First-principles data

When LiSr2RhO6 (space group Fm-3m) is calculated with r²SCAN, the volume per atom is 12.0 Å^3/atom. We ran r²SCAN on Tl4Pa3SbO12 (space group Im-3m) and found that its volume per atom is 15.8 Å^3/atom. We ran r²SCAN on RuZn8 (space group I4/mmm) and found that its volume per atom is 13.8 Å^3/atom. When Ti2As (space group Pnma) is calculated with r²SCAN, the volume per atom is 15.9 Å^3/atom. When CaLaCuAg (space group F-43m) is calculated with r²SCAN, the volume per atom is 24.8 Å^3/atom. When Cs3VCl6 (space group P21/c) is calculated with r2SCAN+U+rVV10, the volume per atom is 33.8 Å^3/atom. When La2CoNiSi4 (space group Amm2) is calculated with r²SCAN, the volume per atom is 18.0 Å^3/atom. When Sn7Cl2F12 (space group P-6) is calculated with r²SCAN, the volume per atom is 17.5 Å^3/atom. When Pd5AuGa6 (space group Cmmm) is calculated with r²SCAN, the volume per atom is 14.9 Å^3/atom. We ran r²SCAN on Sc4RhGa3 (space group P4/mmm) and found that its volume per atom is 18.1 Å^3/atom. We ran r²SCAN on La2IrPd3In2 (space group P3m1) and found that its volume per atom is 21.9 Å^3/atom. When Na2AgYCl6 (space group R3) is calculated with r2SCAN+rVV10, the volume per atom is 25.0 Å^3/atom. When Ba2MnUTe6 (space group I4/m) is calculated with r2SCAN+rVV10, the volume per atom is 34.8 Å^3/atom. We ran r²SCAN on BaRh2GaSn (space group I4mm) and found that its volume per atom is 22.7 Å^3/atom. We ran r²SCAN on ZnGaAl5 (space group P4/mmm) and found that its volume per atom is 17.0 Å^3/atom. When KAgFe2Cl8 (space group P-3m1) is calculated with r2SCAN+U+rVV10, the volume per atom is 30.8 Å^3/atom. When Ca2VWO6 (space group I4/m) is calculated with r2SCAN+U, the volume per atom is 11.6 Å^3/atom. When CrSnTe4 (space group Imma) is calculated with r2SCAN+rVV10, the volume per atom is 30.1 Å^3/atom. We ran r²SCAN on Ti6MnSb2 (space group P-62m) and found that its volume per atom is 17.7 Å^3/atom. We ran r2SCAN+rVV10 on KTl2UCl8 (space group P2/m) and found that its volume per atom is 32.7 Å^3/atom. When CeAu2ZnGe (space group I4mm) is calculated with r²SCAN, the volume per atom is 20.3 Å^3/atom. When ZrP2S6 (space group P42/m) is calculated with r²SCAN, the volume per atom is 24.5 Å^3/atom. We ran r²SCAN on Mn4GaSe8 (space group F-43m) and found that its volume per atom is 22.1 Å^3/atom. When Sc2CoGa2 (space group C2/m) is calculated with r²SCAN, the volume per atom is 17.4 Å^3/atom.